Computed values

monoclinic Ba2PtAu6Zn (No. 12); DFT (r2SCAN); absorption of a small sphere in water (400 to 700 nm): 21 μm²/μm³; absorption of a small sphere in water (700 to 1350 nm): 7.9 μm²/μm³
SrPd3In2 (P6/mmm); DFT (r2SCAN); absorption of a small sphere in water (400 to 700 nm): 26 μm²/μm³; absorption of a small sphere in water (700 to 1350 nm): 5.0 μm²/μm³
tetragonal Sc5RhAl4 (No. 123); DFT (r2SCAN); absorption of a small sphere in water (400 to 700 nm): 15 μm²/μm³; absorption of a small sphere in water (700 to 1350 nm): 3.5 μm²/μm³
BaAg8Al4 (I4/mmm); DFT (r2SCAN); absorption of a small sphere in water (400 to 700 nm): 19 μm²/μm³; absorption of a small sphere in water (700 to 1350 nm): 4.2 μm²/μm³
monoclinic Nb2PtS6 (No. 12); r²SCAN+rVV10; absorption of a small sphere in water (400 to 700 nm): 6.9 μm²/μm³; absorption of a small sphere in water (700 to 1350 nm): 4.6 μm²/μm³
rhombohedral Ta7W (No. 166); DFT (r2SCAN); absorption of a small sphere in water (400 to 700 nm): 16 μm²/μm³; absorption of a small sphere in water (700 to 1350 nm): 5.2 μm²/μm³
tetragonal Ca5In (No. 123); DFT (r2SCAN); absorption of a small sphere in water (400 to 700 nm): 60 μm²/μm³; absorption of a small sphere in water (700 to 1350 nm): 5.0 μm²/μm³
orthorhombic Sc3Ga5 (No. 63); DFT (r2SCAN); absorption of a small sphere in water (400 to 700 nm): 16 μm²/μm³; absorption of a small sphere in water (700 to 1350 nm): 5.3 μm²/μm³
trigonal V4W3Ru2 (No. 164); DFT (r2SCAN); absorption of a small sphere in water (400 to 700 nm): 8.2 μm²/μm³; absorption of a small sphere in water (700 to 1350 nm): 3.6 μm²/μm³
orthorhombic Tl4SeS2 (No. 63); r²SCAN+rVV10; absorption of a small sphere in water (400 to 700 nm): 9.8 μm²/μm³; absorption of a small sphere in water (700 to 1350 nm): 4.0 μm²/μm³
cubic ScRh2In (No. 225); DFT (r2SCAN); absorption of a small sphere in water (400 to 700 nm): 17 μm²/μm³; absorption of a small sphere in water (700 to 1350 nm): 4.8 μm²/μm³
orthorhombic Mg2Pd2Au (No. 36); DFT (r2SCAN); absorption of a small sphere in water (400 to 700 nm): 24 μm²/μm³; absorption of a small sphere in water (700 to 1350 nm): 3.8 μm²/μm³
orthorhombic MgRuGe (No. 62); DFT (r2SCAN); absorption of a small sphere in water (400 to 700 nm): 15 μm²/μm³; absorption of a small sphere in water (700 to 1350 nm): 5.1 μm²/μm³
Zr8Cu3Zn (P4/mmm); DFT (r2SCAN); absorption of a small sphere in water (400 to 700 nm): 14 μm²/μm³; absorption of a small sphere in water (700 to 1350 nm): 4.6 μm²/μm³
BaCaPt2 (P-6m2); DFT (r2SCAN); absorption of a small sphere in water (400 to 700 nm): 16 μm²/μm³; absorption of a small sphere in water (700 to 1350 nm): 8.3 μm²/μm³
tetragonal Ti3Ru4Al (No. 139); DFT (r2SCAN); absorption of a small sphere in water (400 to 700 nm): 6.4 μm²/μm³; absorption of a small sphere in water (700 to 1350 nm): 3.0 μm²/μm³
Sc2HfNbO (P4/mmm); DFT (r2SCAN); absorption of a small sphere in water (400 to 700 nm): 16 μm²/μm³; absorption of a small sphere in water (700 to 1350 nm): 5.8 μm²/μm³
hexagonal SrCo2Ga (No. 194); DFT (r2SCAN); absorption of a small sphere in water (400 to 700 nm): 22 μm²/μm³; absorption of a small sphere in water (700 to 1350 nm): 6.5 μm²/μm³
LaPd2InGa2 (P-3m1); DFT (r2SCAN); absorption of a small sphere in water (400 to 700 nm): 23 μm²/μm³; absorption of a small sphere in water (700 to 1350 nm): 5.8 μm²/μm³
tetragonal SrMg2RuGa (No. 123); DFT (r2SCAN); absorption of a small sphere in water (400 to 700 nm): 16 μm²/μm³; absorption of a small sphere in water (700 to 1350 nm): 12 μm²/μm³
Ca2Rh5GeSi2 (P4/mbm); DFT (r2SCAN); absorption of a small sphere in water (400 to 700 nm): 18 μm²/μm³; absorption of a small sphere in water (700 to 1350 nm): 4.7 μm²/μm³
La3AlC (Pm-3m); DFT (r2SCAN); absorption of a small sphere in water (400 to 700 nm): 21 μm²/μm³; absorption of a small sphere in water (700 to 1350 nm): 5.3 μm²/μm³
tetragonal BaPt2GaGe (No. 107); DFT (r2SCAN); absorption of a small sphere in water (400 to 700 nm): 27 μm²/μm³; absorption of a small sphere in water (700 to 1350 nm): 7.1 μm²/μm³
tetragonal Mg2Ir5ZnP2 (No. 127); DFT (r2SCAN); absorption of a small sphere in water (400 to 700 nm): 17 μm²/μm³; absorption of a small sphere in water (700 to 1350 nm): 5.5 μm²/μm³